diffusion of the N self-interstitial along the Σ13 (31-40) twin boundary in WC-type TaN / r²SCAN (remark: not checked against measurements) / energy barrier to migration along [0001] 1.92 eV / energy barrier to migration along [5-720] 7.16 eV / lowest activation energy for migration along the boundary minus that in the bulk -0.78 eV / migration barrier in the easiest direction minus the bulk's, plus the segregation energy -5.97 eV
zirconium carbide (space group Fm-3m, no. 225), Bi diffusion by exchange with a vacancy, substituting for C, as a complex with a vacant C site / RPBE on r2SCAN geometries (remark: not checked against measurements; activation energies built on it missed their lab check) / migration barrier in all three dimensions 3.30 eV / energy of the highest solute–vacancy exchange transition state above the lowest-energy solute–vacancy pair 2.50 eV
trinickel silicide (space group Pm-3m, no. 221), Cu_i diffusion / optB86b-vdW on r2SCAN geometries (remark: not checked against measurements) / in-plane migration barrier, (100) plane 0.38 eV / migration barrier in all three dimensions 1.23 eV / dissolution energy of Cu at the rate-limiting saddle point (reference: bulk copper) 4.05 eV / relative energy of the true interstitial configuration, referenced to the most stable configuration with the atom on a host site 0.26 eV / interstitial migration energy E_m along a path that never takes a substitutional site 1.03 eV
CoSi2 (space group Fm-3m), Ir migration by the vacancy mechanism, starting from Ir on Si's site and a vacancy of Si, whose lowest pair has Ir moved to Co's site / RPBE on r2SCAN geometries (remark: not checked against measurements; an upper bound; a lower path may be missing; activation energies built on it missed their lab check) / migration barrier in all three dimensions 2.11 eV / energy of the highest solute–vacancy exchange transition state above the lowest-energy solute–vacancy pair 1.02 eV
3C-SiC (space group F-43m), V migration by the interstitial mechanism, path: the lowest for long-range travel, charge +2 / HSE06 (remark: a change of spin could lower the barrier; not checked against measurements) / migration energy 2.85 eV
ruthenium monosilicide (space group Pm-3m, no. 221), Ni diffusion by exchange with a vacancy, substituting for Si, as a complex with a vacant Si site / optB86b-vdW on r2SCAN geometries (remark: not checked against measurements; activation energies built on it missed their lab check) / migration barrier in all three dimensions 2.71 eV / energy of the highest solute–vacancy exchange transition state above the lowest-energy solute–vacancy pair 2.71 eV
tantalum disilicide (space group P6222, no. 180), Os diffusion by exchange with a vacancy, substituting for Ta, as a complex with a vacant Ta site / RPBE on r2SCAN geometries (remark: not checked against measurements; an upper bound; activation energies built on it missed their lab check) / migration barrier in all three dimensions 5.60 eV / energy of the highest solute–vacancy exchange transition state above the lowest-energy solute–vacancy pair 4.38 eV
diffusion of the interstitial O along the coincidence interface of RhAl(110) with O-terminated α-quartz SiO2(0001), matched at 10:6 surface cells, rotated by 0°, SiO2 strained by 0.9% and -1.1% / PBEsol (remark: the same calculation in r2SCAN missed its lab check; an idealized interface; metastable, as the host can rebuild around the defect; some host atoms leave their sites in the lowest form) / energy barrier to migration along [001] 1.39 eV / energy barrier to migration along [1-10] 1.16 eV / lowest activation energy for migration along the boundary minus that in the bulk 0.90 eV / migration barrier in the easiest direction minus the bulk's, plus the segregation energy -1.68 eV